Simulation summary

r²SCAN predicts that Sc₃Zn₄Al₂ in C2/m has an electrons per atom (filled shells, Sc 3d) of 2.1, a band centre from the Fermi level (filled shells, Sc 3d) of -1.65 eV, an electrons per atom (filled shells, Zn 3d) of 9.9, a band centre from the Fermi level (filled shells, Zn 3d) of -7.42 eV, an electrons per atom (filled shells, Al 3p) of 3.2 and a band centre from the Fermi level (filled shells, Al 3p) of -2.55 eV.
r2SCAN+rVV10 gives Sc5Sb4Te in Immm an electrons per atom (filled shells, Sc 3d) of 1.8, a band centre from the Fermi level (filled shells, Sc 3d) of -2.65 eV, an electrons per atom (filled shells, Sb 5s) of 1.6, a band centre from the Fermi level (filled shells, Sb 5s) of -9.75 eV, an electrons per atom (filled shells, Sb 5p) of 4.0 and a band centre from the Fermi level (filled shells, Sb 5p) of -2.88 eV.
r2SCAN+rVV10 gives CHKN₂ in P2₁2₁2₁ an electrons per atom (filled shells, H 1s) of 0.5 and a band centre from the valence band top (filled shells, H 1s) of -8.07 eV.
r²SCAN predicts that LaPtAuGa2 in P4/nmm has an electrons per atom (filled shells, Au 5d) of 9.5, a band centre from the Fermi level (filled shells, Au 5d) of -5.35 eV, an electrons per atom (filled shells, Ga 4s) of 1.2, a band centre from the Fermi level (filled shells, Ga 4s) of -6.73 eV, an electrons per atom (filled shells, Ga 4p) of 2.2 and a band centre from the Fermi level (filled shells, Ga 4p) of -3.22 eV.
r²SCAN gives Sc3AlN in Cmmm an electrons per atom (filled shells, Sc 3d) of 1.8, a band centre from the Fermi level (filled shells, Sc 3d) of -2.08 eV, an electrons per atom (filled shells, Al 3p) of 2.7, a band centre from the Fermi level (filled shells, Al 3p) of -2.06 eV, an electrons per atom (filled shells, N 2p) of 4.2 and a band centre from the Fermi level (filled shells, N 2p) of -4.42 eV.
r2SCAN+U gives Ni2Ti3V(PO4)6 in P1 an electrons per atom (filled shells, P 3p) of 1.0, a band centre from the valence band top (filled shells, P 3p) of -7.84 eV, an electrons per atom (filled shells, O 2p) of 5.0 and a band centre from the valence band top (filled shells, O 2p) of -5.60 eV.
r²SCAN predicts that MgInSn₄ in C2/m has an electrons per atom (filled shells, Sn 5p) of 2.6 and a band centre from the Fermi level (filled shells, Sn 5p) of -2.99 eV.
r²SCAN predicts that Ba₂Hg₃Pd₇O₁₄ in C2/m has an electrons per atom (filled shells, Ba 5p) of 5.9, a band centre from the Fermi level (filled shells, Ba 5p) of -12.01 eV, an electrons per atom (filled shells, Hg 5d) of 9.8, a band centre from the Fermi level (filled shells, Hg 5d) of -7.11 eV, an electrons per atom (filled shells, Pd 4d) of 8.3 and a band centre from the Fermi level (filled shells, Pd 4d) of -3.79 eV.
r2SCAN+rVV10 predicts that Nb(AsF₆)F₄ in P1̄ has an electrons per atom (filled shells, F 2p) of 5.5 and a band centre from the valence band top (filled shells, F 2p) of -1.77 eV.
r²SCAN predicts that ScZrAl₂ in Amm2 has an electrons per atom (filled shells, Sc 3d) of 1.9, a band centre from the Fermi level (filled shells, Sc 3d) of -1.29 eV, an electrons per atom (filled shells, Zr 4d) of 3.2, a band centre from the Fermi level (filled shells, Zr 4d) of -1.52 eV, an electrons per atom (filled shells, Al 3p) of 2.4 and a band centre from the Fermi level (filled shells, Al 3p) of -2.53 eV.
r²SCAN gives ScRuSn in Cmcm an electrons per atom (filled shells, Sc 3d) of 1.8, a band centre from the Fermi level (filled shells, Sc 3d) of -2.02 eV, an electrons per atom (filled shells, Ru 4d) of 7.5, a band centre from the Fermi level (filled shells, Ru 4d) of -2.16 eV, an electrons per atom (filled shells, Sn 5s) of 1.4 and a band centre from the Fermi level (filled shells, Sn 5s) of -7.89 eV.
r²SCAN predicts that Sc₂Fe₃Al₉ in C2/c has an electrons per atom (filled shells, Sc 3d) of 2.0, a band centre from the Fermi level (filled shells, Sc 3d) of -1.85 eV, an electrons per atom (filled shells, Fe 3d) of 7.0, a band centre from the Fermi level (filled shells, Fe 3d) of -1.88 eV, an electrons per atom (filled shells, Al 3p) of 2.3 and a band centre from the Fermi level (filled shells, Al 3p) of -3.52 eV.
r2SCAN+rVV10 gives Cs4HBrCl2 in P2/m an electrons per atom (filled shells, Cl 3p) of 5.8 and a band centre from the valence band top (filled shells, Cl 3p) of -2.53 eV.
r²SCAN gives La2ZnGe2 in C2/m an electrons per atom (filled shells, La 5d) of 2.2, a band centre from the Fermi level (filled shells, La 5d) of -2.01 eV, an electrons per atom (filled shells, La 4f) of 0.1, a band centre from the Fermi level (filled shells, La 4f) of -1.47 eV, an electrons per atom (filled shells, Zn 3d) of 9.9 and a band centre from the Fermi level (filled shells, Zn 3d) of -7.63 eV.
r²SCAN predicts that Cr2CAs in P63/mmc has an electrons per atom (filled shells, As 4p) of 3.6 and a band centre from the Fermi level (filled shells, As 4p) of -3.74 eV.
r²SCAN gives BaCu2S2 in Pnma an electrons per atom (filled shells, Ba 5p) of 6.0, a band centre from the valence band top (filled shells, Ba 5p) of -13.26 eV, an electrons per atom (filled shells, Cu 3d) of 9.8, a band centre from the valence band top (filled shells, Cu 3d) of -2.26 eV, an electrons per atom (filled shells, S 3p) of 5.2 and a band centre from the valence band top (filled shells, S 3p) of -3.91 eV.
r²SCAN gives LaNiRhGaAs in P4/nmm an electrons per atom (filled shells, Rh 4d) of 8.4, a band centre from the Fermi level (filled shells, Rh 4d) of -2.49 eV, an electrons per atom (filled shells, Ga 4s) of 1.1, a band centre from the Fermi level (filled shells, Ga 4s) of -6.80 eV, an electrons per atom (filled shells, Ga 4p) of 2.0 and a band centre from the Fermi level (filled shells, Ga 4p) of -3.25 eV.
r²SCAN gives CsNpO₄ in P4/mmm an electrons per atom (filled shells, O 2p) of 4.4 and a band centre from the valence band top (filled shells, O 2p) of -2.51 eV.
r²SCAN gives YScPdCu in Amm2 an electrons per atom (filled shells, Y 4d) of 2.2, a band centre from the Fermi level (filled shells, Y 4d) of -2.19 eV, an electrons per atom (filled shells, Sc 3d) of 1.7, a band centre from the Fermi level (filled shells, Sc 3d) of -1.81 eV, an electrons per atom (filled shells, Pd 4d) of 9.3 and a band centre from the Fermi level (filled shells, Pd 4d) of -3.65 eV.
r2SCAN+rVV10 predicts that Tl3ScPu2Te6 in C2/m has an electrons per atom (filled shells, Tl 6s) of 1.9, a band centre from the valence band top (filled shells, Tl 6s) of -4.96 eV, an electrons per atom (filled shells, Tl 6p) of 1.0, an electrons per atom (filled shells, Sc 3d) of 1.6, a band centre from the valence band top (filled shells, Sc 3d) of -2.16 eV and an electrons per atom (filled shells, Pu 6d) of 2.1.
r²SCAN gives Ta2WRh9 in P4/mmm an electrons per atom (filled shells, Ta 5d) of 3.7, a band centre from the Fermi level (filled shells, Ta 5d) of -3.49 eV, an electrons per atom (filled shells, W 5d) of 4.7, a band centre from the Fermi level (filled shells, W 5d) of -3.75 eV, an electrons per atom (filled shells, Rh 4d) of 8.2 and a band centre from the Fermi level (filled shells, Rh 4d) of -3.25 eV.
r²SCAN predicts that ScZrTi₂Sb₂ in I4mm has an electrons per atom (filled shells, Sb 5s) of 1.5, a band centre from the Fermi level (filled shells, Sb 5s) of -10.38 eV, an electrons per atom (filled shells, Sb 5p) of 3.8 and a band centre from the Fermi level (filled shells, Sb 5p) of -3.71 eV.
r²SCAN gives YScSn₂ in Pmc2₁ an electrons per atom (filled shells, Y 4d) of 2.2, a band centre from the Fermi level (filled shells, Y 4d) of -2.04 eV, an electrons per atom (filled shells, Sc 3d) of 1.8, a band centre from the Fermi level (filled shells, Sc 3d) of -1.41 eV, an electrons per atom (filled shells, Sn 5s) of 1.4 and a band centre from the Fermi level (filled shells, Sn 5s) of -7.80 eV.
r2SCAN+rVV10 gives C₁₅H₁₂N₂O in P1̄ an electrons per atom (filled shells, N 2p) of 3.6 and a band centre from the valence band top (filled shells, N 2p) of -3.71 eV.